Formula; System; Theory; Remark; Intrinsic coercive field from the path's steepest slope (forward) [MV/cm]; Intrinsic coercive field from the path's steepest slope (backward) [MV/cm]
polar orthorhombic (Pca21) HfO2 with Tb on 6.25% of the cation sites and compensating vacancies on 1.56% of the O sites; stress-free, one quasi-random Hf30Tb2O63 cell, uniform polarization reversal with oxygen crossing the cation planes, through Pbcm; r2SCAN+rVV10; "this method missed its lab check; real films switch at far lower fields"; 18.5; 17.9